| Formula | System | Theory | Remark | Result |
|---|---|---|---|---|
| In-Ga-O in the amorphous phase (In:Ga at. ratio 2:1) | In atom (with a share of the trapped electrons; neighbours O at 2.20, 2.20, 2.26, 2.27 and 2.42 Å; nearest metal In at 2.84 Å; 3.72 Å from the defect) at interstitial H (charge -1; as a hydroxyl; nearest metals In at 2.5 Å, In at 2.6 Å, In at 2.7 Å, Ga at 2.8 Å and Ga at 3.1 Å) | LAK on r2SCAN geometries | such values missed their lab check, which had only other elements; a learned potential made the glass; metals trap two of the electrons, and in HSE06 such forms are almost never as stable as charge +1; includes a lasting rearrangement of the glass; the sign means little, as η is near 1 | quadrupole coupling C_Q of ¹¹⁵In -221 MHz; field-gradient asymmetry η 0.90 |
| amorphous In-Zn oxide (In:Zn = 1:1) | In atom (bonded to 4 O; 3.84 Å from the defect) at an O vacancy with one H 2.0 Å away (charge -1; as H on metal; the missing O was bonded to 3 In and 1 Zn; the metals nearest to the vacant site are Zn at 1.5 Å, In at 2.0 Å, In at 2.3 Å, In at 2.8 Å and In at 3.0 Å) | DFT-r2SCAN | such values missed their lab check, which had only other elements; a learned potential made the glass; it may ionize in a larger cell; metals trap two of the electrons, and in HSE06 such forms are almost never as stable as charge +1 | quadrupole coupling C_Q of ¹¹⁵In 318 MHz; field-gradient asymmetry η 0.48 |
| amorphous In-Ga oxide (In:Ga = 1:2) | In atom (bonded to 5 O at 2.08 to 2.24 Å), defect-free, quenched sample 5 | r2SCAN with semicore states | such values missed their lab check, which had only other elements; a learned potential made the glass | quadrupole coupling C_Q of ¹¹⁵In -148 MHz |
| In-Ga-O in the amorphous phase (In:Ga at. ratio 1:1) | In atom (bonded to 5 O; 3.61 Å from the defect) at an O vacancy (charge 0; the missing O was bonded to 3 Ga; nearest metals Ga at 1.5 Å, Ga at 1.6 Å, Ga at 2.4 Å, In at 3.4 Å and Ga at 3.4 Å) | LAK on r2SCAN geometries | such values missed their lab check, which had only other elements; a learned potential made the glass | quadrupole coupling C_Q of ¹¹⁵In -294 MHz |
| amorphous In-Ga-Zn oxide (In:Ga:Zn = 3:2:1) | In atom (bonded to 6 O; 2.60 Å from the defect) at interstitial H (charge -1; as a hydroxyl; nearest metals In at 2.6 Å, Zn at 2.6 Å, In at 2.7 Å, Ga at 2.8 Å and Ga at 3.0 Å) | HSE06 on r2SCAN geometries | such values missed their lab check, which had only other elements; a learned potential made the glass; it may ionize in a larger cell; metals trap two of the electrons, and in HSE06 such forms are almost never as stable as charge +1 | quadrupole coupling C_Q of ¹¹⁵In 204 MHz |
| In$_2$O$_3$ in the amorphous phase | In atom (bonded to 5 O; 2.64 Å from the defect) at interstitial H (charge -1; as a hydroxyl; nearest metals In at 2.6 Å, In at 2.7 Å, In at 2.9 Å, In at 3.2 Å and In at 3.2 Å) | DFT-r2SCAN | such values missed their lab check, which had only other elements; a learned potential made the glass; metals trap two of the electrons, and in HSE06 such forms are almost never as stable as charge +1; includes a lasting rearrangement of the glass | quadrupole coupling C_Q of ¹¹⁵In 364 MHz; field-gradient asymmetry η 0.20 |
| In-Zn-O in the amorphous phase (In:Zn at. ratio 5:1) | In atom (bonded to 5 O; to 6 O without the defect; 2.49 Å from the defect) at interstitial H (charge -1; as a hydroxyl; nearest metals Zn at 2.2 Å, In at 2.4 Å, In at 2.5 Å, In at 2.7 Å and In at 3.1 Å) | LAK on r2SCAN geometries | such values missed their lab check, which had only other elements; a learned potential made the glass; the structure isn't a minimum in HSE06; it may ionize in a larger cell; metals trap two of the electrons, and in HSE06 such forms are almost never as stable as charge +1; includes a lasting rearrangement of the glass | quadrupole coupling C_Q of ¹¹⁵In 139 MHz |
| In-Zn-O in the amorphous phase (In:Zn at. ratio 2:1) | In atom (bonded to 5 O; to 6 O without the defect; 3.94 Å from the defect) at an O vacancy (charge +2; the missing O was bonded to 3 In and 1 Zn; nearest metals In at 2.3 Å, Zn at 2.4 Å, In at 2.7 Å, In at 2.8 Å and In at 3.0 Å) | DFT-r2SCAN | such values missed their lab check, which had only other elements; a learned potential made the glass; includes a lasting rearrangement of the glass | quadrupole coupling C_Q of ¹¹⁵In 259 MHz; field-gradient asymmetry η 0.44 |
| a-InGaZnO (In:Ga:Zn = 5:1:3) | In atom (bonded to 5 O; 3.29 Å from the defect) at an O vacancy with one H 2.5 Å away (charge -1; as H on metal; the missing O was bonded to 2 In, 1 Ga and 1 Zn; the metals nearest to the vacant site are In at 1.8 Å, In at 1.9 Å, In at 2.7 Å, In at 3.3 Å and Ga at 3.6 Å) | DFT-r2SCAN | such values missed their lab check, which had only other elements; a learned potential made the glass; it may ionize in a larger cell; metals trap two of the electrons, and in HSE06 such forms are almost never as stable as charge +1 | quadrupole coupling C_Q of ¹¹⁵In -207 MHz; field-gradient asymmetry η 0.65 |
| In-Ga-O in the amorphous phase (In:Ga at. ratio 3:1) | In atom (bonded to 6 O at 2.08 to 2.48 Å), pristine, quenched model 7 | LAK on r2SCAN geometries | such values missed their lab check, which had only other elements; a learned potential made the glass | quadrupole coupling C_Q of ¹¹⁵In 264 MHz |
| a-InGaZnO (In:Ga:Zn = 3:1:2) | In atom (bonded to 5 O; to 6 O without the defect; 2.48 Å from the defect) at an O vacancy (charge +2; the missing O was bonded to 1 In, 2 Ga and 1 Zn; nearest metals Zn at 2.2 Å, Ga at 2.3 Å, Ga at 2.4 Å, In at 2.5 Å and Zn at 3.4 Å) | LAK on r2SCAN geometries | such values missed their lab check, which had only other elements; a learned potential made the glass | quadrupole coupling C_Q of ¹¹⁵In 172 MHz |
| In-Ga-O in the amorphous phase (In:Ga at. ratio 1:5) | In atom (bonded to 6 O; 3.73 Å from the defect) at an O vacancy (charge 0; the missing O was bonded to 3 Ga; nearest metals Ga at 1.4 Å, Ga at 1.7 Å, Ga at 2.8 Å, Ga at 3.1 Å and Ga at 3.3 Å) | DFT-r2SCAN | such values missed their lab check, which had only other elements; a learned potential made the glass; includes a lasting rearrangement of the glass | quadrupole coupling C_Q of ¹¹⁵In 201 MHz; field-gradient asymmetry η 0.26 |
| a-InGaZnO (In:Ga:Zn = 3:1:1) | In atom (bonded to 6 O at 2.15 to 2.27 Å), pristine, quenched model 5 | r2SCAN with semicore states | such values missed their lab check, which had only other elements; a learned potential made the glass | quadrupole coupling C_Q of ¹¹⁵In 219 MHz |
| a-InGaZnO (In:Ga:Zn = 2:3:1) | In atom (bonded to 5 O; to 6 O without the defect; 3.58 Å from the defect) at interstitial H (charge -1; as a hydroxyl; nearest metals Zn at 2.4 Å, Ga at 2.6 Å, In at 2.7 Å, In at 2.8 Å and Ga at 3.0 Å) | DFT-r2SCAN | such values missed their lab check, which had only other elements; a learned potential made the glass; it may ionize in a larger cell; metals trap two of the electrons, and in HSE06 such forms are almost never as stable as charge +1 | quadrupole coupling C_Q of ¹¹⁵In -311 MHz; field-gradient asymmetry η 0.73 |
| amorphous In-Ga-Zn oxide (In:Ga:Zn = 10:1:1) | In atom (bonded to 5 O; 3.54 Å from the defect) (the higher in coupling of 2 such) at an O vacancy (charge 0; the missing O was bonded to 3 In and 1 Ga; nearest metals Ga at 1.7 Å, In at 1.9 Å, In at 2.4 Å, In at 2.9 Å and In at 3.5 Å) | DFT-r2SCAN | such values missed their lab check, which had only other elements; a learned potential made the glass | quadrupole coupling C_Q of ¹¹⁵In -151 MHz; field-gradient asymmetry η 0.78 |
| a-InGaZnO (In:Ga:Zn = 2:1:3) | In atom (bonded to 5 O; 3.55 Å from the defect) at an O vacancy holding one H (charge -1; as H on metal; the missing O was bonded to 1 In and 3 Zn; nearest metals Zn at 2.0 Å, Zn at 2.2 Å, In at 2.2 Å, Zn at 2.4 Å and Zn at 3.2 Å) | LAK on r2SCAN geometries | such values missed their lab check, which had only other elements; a learned potential made the glass; it may ionize in a larger cell; metals trap two of the electrons, and in HSE06 such forms are almost never as stable as charge +1 | quadrupole coupling C_Q of ¹¹⁵In 139 MHz |
| a-InGaZnO (In:Ga:Zn = 4:1:1) | In atom (bonded to 5 O at 2.12 to 2.22 Å), pristine, quenched model 7 | LAK on r2SCAN geometries | such values missed their lab check, which had only other elements; a learned potential made the glass | quadrupole coupling C_Q of ¹¹⁵In 118 MHz |
| amorphous In-Ga-Zn oxide (In:Ga:Zn = 1:3:6) | In atom (bonded to 6 O at 2.15 to 2.28 Å), defect-free, quenched sample 5 | LAK on r2SCAN geometries | such values missed their lab check, which had only other elements; a learned potential made the glass | quadrupole coupling C_Q of ¹¹⁵In 112 MHz |
| amorphous In-Zn oxide (In:Zn = 1:3) | In atom (bonded to 5 O; to 6 O without the defect; 2.45 Å from the defect) at an O vacancy (charge +2; the missing O was bonded to 2 In and 2 Zn; nearest metals Zn at 2.3 Å, Zn at 2.4 Å, In at 2.5 Å, In at 2.6 Å and Zn at 2.9 Å) | LAK on r2SCAN geometries | such values missed their lab check, which had only other elements; a learned potential made the glass | quadrupole coupling C_Q of ¹¹⁵In -212 MHz |
| a-InGaZnO (In:Ga:Zn = 1:1:4) | In atom (bonded to 5 O at 2.05 to 2.26 Å), pristine, quenched model 5 | r2SCAN with semicore states | such values missed their lab check, which had only other elements; a learned potential made the glass; the sign means little, as η is near 1 | quadrupole coupling C_Q of ¹¹⁵In -155 MHz |
| a-InGaZnO (In:Ga:Zn = 1:3:2) | In atom (neighbours O at 2.03, 2.14, 2.16, 2.23 and 2.24 Å; nearest metal Ga at 2.95 Å; 2.18 Å from the defect) at an O vacancy (charge +2; the missing O was bonded to 2 In and 1 Ga; nearest metals In at 2.2 Å, Ga at 2.8 Å, In at 3.0 Å, Zn at 3.2 Å and Ga at 3.3 Å) | DFT-r2SCAN | such values missed their lab check, which had only other elements; a learned potential made the glass | quadrupole coupling C_Q of ¹¹⁵In 379 MHz; field-gradient asymmetry η 0.71 |
| amorphous In-Ga-Zn oxide (In:Ga:Zn = 1:2:1) | In atom (bonded to 6 O at 2.10 to 2.39 Å), defect-free, quenched sample 8 | LAK on r2SCAN geometries | such values missed their lab check, which had only other elements; a learned potential made the glass | quadrupole coupling C_Q of ¹¹⁵In -116 MHz |
| In-Zn-O in the amorphous phase (In:Zn at. ratio 1:5) | In atom (bonded to 4 O; 3.93 Å from the defect) at an O vacancy (charge 0; the missing O was bonded to 2 In and 2 Zn; nearest metals In at 1.2 Å, Zn at 2.0 Å, In at 2.5 Å, Zn at 2.7 Å and Zn at 3.6 Å) | LAK on r2SCAN geometries | such values missed their lab check, which had only other elements; a learned potential made the glass | quadrupole coupling C_Q of ¹¹⁵In -173 MHz |
| In-Zn-O in the amorphous phase (In:Zn at. ratio 1:2) | In atom (bonded to 5 O and 1 H; to 5 O without the defect; 2.17 Å from the defect) at interstitial H (charge -1; as H on metal; nearest metals Zn at 1.6 Å, Zn at 1.9 Å, In at 2.2 Å, Zn at 3.0 Å and In at 3.4 Å) | DFT-r2SCAN | such values missed their lab check, which had only other elements; a learned potential made the glass; usually not the lowest form at this charge | quadrupole coupling C_Q of ¹¹⁵In 142 MHz; field-gradient asymmetry η 0.36 |